the reaction RhCl(CO)2* → RhCl(CO)* + CO* on Al/Rh-terminated RhAl(110) precovered with 15.8 Al per nm², 1.01 nm² cell | harmonic transition-state theory on r2SCAN+rVV10//rev-vdW-DF2 (remark: the same calculation in rev-vdW-DF2 missed its lab check on clean surfaces' barriers; the barrier may be far too high, as the path may not begin at the reactant's lowest pose; the saddle has no imaginary mode on a rigid slab; the surface itself rearranges; may be too fast, as any rise to the separated fragments isn't counted) | log10 of the reaction probability per gas-surface collision at 300 °C: 0.0
Al-doped zinc-blende ZnO (4.17% of cation sites) with 2.08% compensating cation vacancies, zero pressure, one Zn45Al2O48 SQS | DFT-PBEsol | a lattice parameter: 4.537 angstrom
wurtzite gallium nitride (P63mc, No. 186), iron–indium defect pair (Fe_Ga–In_Ga), charge +1, spin 2, about Cs symmetry, nucleus: Ga with 4 N at 1.93 to 1.99 Å, 3.16 Å from the atom with the most spin, mean of 2 alike | PBEsol on HSE06 geometries | ⁶⁹Ga quadrupole coupling constant: 15.3 MHz | spin density integrated over the atom's Voronoi cell: 0.010 electrons
cadmium-doped SiGe (F-43m) with a dopant concentration of 7.3×10²⁰ atoms/cm³ (3.12% of the germanium replaced), ordered alloy supercell, periodic charge-neutral doping, pristine r2SCAN lattice constants | DFT (r2SCAN) (remark: not checked against measurements) | average linear lattice strain if the cell were allowed to relax: 0.211 % | linear lattice strain per unit dopant concentration: 2.87 Å3 | theoretical shift in band-gap energy when only the dopants' lattice strain is included: 0.010 eV
AlH2(acac)* → AlH2* + acac* on Pt(111), acac: acetylacetonate | harmonic transition-state theory on optB88-vdW//rev-vdW-DF2 (remark: the same calculation in rev-vdW-DF2 missed its lab check on barriers; the path may rise further; only an estimate, as no saddle converged; further bonds break past the saddle) | log10(kf/s⁻¹) at 200 °C: 11.5 | log10(kf/s⁻¹) at 300 °C: 11.6 | log10(kf/s⁻¹) at 400 °C: 11.7 | log10 of the reaction probability per gas-surface collision at 300 °C: -4.0
cubic indium oxide, gold substituting for indium, In site with 6 O ligands, mean bond length 2.19 Å, net spin moment 1 μB when the charge is +1 and 0 μB when it is 0, metastable geometry at charge +1 | DD-r2SCAN (remark: one charge is never the lowest (negative U); the host also self-traps holes; such values missed their lab check) | PL band width W(0 K) for hole capture by the 0 state: 0.40 eV
reaction MoF6(g) + 7/2 SiH2I2(g) → MoSi2(s) + 3/2 SiF4(g) + 7 HI(g) | RPBE//rev-vdW-DF2 (remark: this method missed its lab check, putting depositions too far uphill) | ΔE_rxn (electronic): -2.92 eV | ΔG_rxn (200 °C, each gas at 1 bar): -5.32 eV | ΔG_rxn (300 °C, each gas at 1 bar): -5.76 eV | ΔG_rxn (400 °C, each gas at 1 bar): -6.20 eV
otherwise bare (10-10) surface of β-Si3N4 with 13.6 H adatoms per nm², removal of one surface atom as NH3(g), periodic surface cell, 1.32 nm² in area | HSE06//r2SCAN+rVV10 (remark: not checked against measurements; a rebuilt layer, which a real surface needn't reach; an upper bound) | lowest-energy removal cost among the sites examined, any ligands taken off the surface: 0.21 eV